Computed values

TaNbMoP₃ (tantalum niobium molybdenum phosphide) (R3, rhombohedral) / HSE06 / ΔHf -0.99 eV atom⁻¹
NaInO2 (P63/mmc), on the lattice of NaYO2 / r²SCAN / average distance from each atom to its closest neighbor 2.340 Å / average distance from the In site to its 6 nearest neighbors 2.259 Å
Cd2GeO4 (C2/m), on the lattice of Cd2HfO4 / HISS+SOC / calculated E_gap 2.30 eV; vs measured: unstrained Cd2GeO4 (amorphous): optical gap 3.4 eV
KCu₃O₂ (potassium copper oxide) (P2, monoclinic) / HSE06 / calculated E_gap 2.39 eV
Au₅Si (gold silicide) (P6̄2m, hexagonal) / r²SCAN / average volume per atom 17.1 Å³ per atom
Mg₃ZnO₄ (magnesium zinc oxide) (Pmm2, orthorhombic), at 16 GPa / r²SCAN / lattice parameter along the a axis 3.388 Å / lattice constant b 4.097 Å / lattice parameter c 5.814 Å / ρ_calc 4.162 g/cm^3 / average distance from each atom to its closest neighbor 1.942 Å / minimum distance from Mg to its nearest neighbors 1.930 Å
Y-Zn-Pd compound Y₂ZnPd₃ (R3̄m, rhombohedral) / HSE06 / average volume per atom 18.8 Å³ per atom
Mg₂SnGeP₄ (I4̄, tetragonal) / r²SCAN / speed of sound (longitudinal, polycrystalline) 5.867 km s⁻¹ / isotropic aggregate VS 3.178 km s⁻¹ / θD^el 368.8 K
Mg₅OSe₄ (I4̄m2, tetragonal) / MACE-MPA-0+D3(BJ) (machine-learned potential) / K0 54 GPa
CdI2-type stannic selenide, +1.5% uniaxial strain along [1-100] / GW (G₀W₀@HSE06) / calculated Eg (direct) 1.968 eV; vs measured: unstrained SnSe2 (CdI2 type, P-3m1): smallest direct gap 1.62 eV (single crystal, 300 K, forbidden direct transitions, optical absorption edge)
HgSc₂Se₄ (mercury scandium selenide) (P4̄2m, tetragonal), on the lattice of HgGa2Se4 / r²SCAN (remark: without LO-TO splitting) / highest optical phonon frequency at Γ 323 cm^-1
RbSrTlCl6 (P312) / HSE06 / calculated Eg (direct) 3.845 eV
CrNb₂CN₂ (Immm, orthorhombic), +3% biaxial strain in the (010) plane / HSE06 / average volume per atom 10.7 Å³ per atom
W-Mo-Ir-Pt compound W₂Mo₂Ir₃Pt (Cmm2, orthorhombic) / PET-OMat-S (machine-learned potential) / K0 301 GPa
MgZn₃S₂Se₂ (R3m, rhombohedral), -0.5% uniaxial strain along [0001] / evGW0@r2SCAN / calculated Eg (direct) 3.124 eV
MnRh2Al3 (P4/mmm), +1.5% biaxial strain in the (001) plane / r²SCAN / total magnetic moment per atom 0.45 Bohr magnetons per atom